First-principles data

Q: What does DFT-PBEsol give for Ir2Ni (space group P-3m1) (-1% uniaxial strain along [11-20])?
A: The magnetization M is 0.03 μB/atom.

Q: What does DFT-HSE06 give for MnAg2SnTe4 (space group I-42m)?
A: The magnetization M is 0.62 μB/atom.

Task: estimate the r²SCAN+rVV10 result for CuNi2Co (space group R-3m).
Answer: magnetization M 0.80 μB/atom

Task: estimate the DFT-PBEsol result for MnRh2Si (space group Fm-3m).
Answer: magnetization M 1.15 μB/atom

Task: estimate the BLYP+SOC result for Sr2RuAlO6 (space group Fm-3m) (remark: not the ground state).
Answer: magnetization M 0.28 μB/atom

Task: estimate the rVV10 result for TiBr2Cl (space group P1).
Answer: magnetization M 0.25 μB/atom

Q: What does DFT-r2SCAN give for Au2TiSc (space group Pmma)?
A: The magnetization M is 0.20 μB/atom.

Task: estimate the DFT-r2SCAN result for AlCo4Si3 (space group Im-3m).
Answer: magnetization M 0.40 μB/atom

Q: What does DFT-PBEsol give for Ti4Co2Al5Ga (space group I4/mmm)?
A: The magnetization M is 0.03 μB/atom.

Task: estimate the DFT-r2SCAN result for PtCoF6 (space group R-3) (-1.6% biaxial strain parallel to (10-10)).
Answer: magnetization M 0.38 μB/atom

Task: estimate the DFT-r2SCAN result for InMn2SbO6 (space group R3) (remark: not the ground state).
Answer: magnetization M 1.00 μB/atom

Task: estimate the DFT-r2SCAN result for CoLaP (space group I4_1md) (at the lattice parameters of LaRhP).
Answer: magnetization M 0.34 μB/atom

Q: What does DFT (LDA) give for Mn2Ge (space group P6_3/mmc) (sheared by +3% between the [0001] and [11-20] axes)?
A: The magnetization M is 1.56 μB/atom.

Q: What does DFT-HSE06 give for VZn3 (space group P63/mmc)?
A: The magnetization M is 0.36 μB/atom.

Task: estimate the DFT-r2SCAN result for Ba2LuFeO6 (space group Fm-3m) (remark: not the ground state).
Answer: magnetization M 0.30 μB/atom

Q: What does MS0 give for Pt5PdCo2 (space group I4/mmm)?
A: The magnetization M is 0.79 μB/atom.

Task: estimate the DFT (LDA) result for CoMnCr4Se8 (space group F-43m) (remark: not the ground state; doubtful: the run may have ended in a false, metastable or unconverged electronic or spin state).
Answer: magnetization M 0.00 μB/atom

Q: What does DFT (LDA) give for VMoTe4 (space group P-6m2)?
A: The magnetization M is 0.13 μB/atom.

Task: estimate the HSE06+D3(BJ) result for DyGeTe3 (space group P-31m).
Answer: magnetization M 0.99 μB/atom

Q: What does r²SCAN+rVV10 give for MoSeTe (space group P-3m1) (at the lattice parameters of ZrSeTe)?
A: The magnetization M is 0.67 μB/atom.

Q: What does DFT-PBEsol give for GaAlCuO4 (space group Imma)?
A: The magnetization M is 0.14 μB/atom.

Q: What does DFT-r2SCAN give for NiPtIrHf (space group Pmmm)?
A: The magnetization M is 0.16 μB/atom.

Q: What does TM give for Mn2MgO3 (space group Immm) (at the lattice parameters of MgCu2O3)?
A: The magnetization M is 1.56 μB/atom.

Task: estimate the BEEF-vdW result for Rh2FeTa (space group P4/mmm).
Answer: magnetization M 0.64 μB/atom

Task: estimate the TASK result for Fe2BiSbO8 (space group Immm) (+1.6% uniaxial strain along [100]).
Answer: magnetization M 0.00 μB/atom

Task: estimate the DFT-r2SCAN result for MnCrCaP2 (space group I-4m2) ((100)-plane biaxial strain: +3%, cell clamped out of plane).
Answer: magnetization M 0.92 μB/atom

Q: What does DFT-HSE06 give for NiPtF6 (space group R-3) (+1.5% biaxial strain in the (10-10) plane, other dimensions held)?
A: The magnetization M is 0.25 μB/atom.
In experiments on unstrained NiPtF6 (LiSbF6 type, R-3), the saturation moment per atom is 0.136 μB (4.2 K, magnetization vs 1/H).

Q: What does v2-sregTM give for PtZn5V2 (space group C222)?
A: The magnetization M is 0.39 μB/atom.

Q: What does DFT-r2SCAN give for Zn2Fe2La4BC (space group I4/mmm)?
A: The magnetization M is 0.36 μB/atom.

Q: What does DFT-r2SCAN give for Mo2CrLi3O6 (space group C2/m) (remark: not the ground state; doubtful)?
A: The magnetization M is 0.08 μB/atom.

Q: What does HSE12s give for Ga3Co4Ge (space group P4/mmm) (+0.5% uniaxial deformation along [110])?
A: The magnetization M is 0.97 μB/atom.

Q: What does DFT-r2SCAN give for Ru2MnTi (space group P4/mmm)?
A: The magnetization M is 0.82 μB/atom.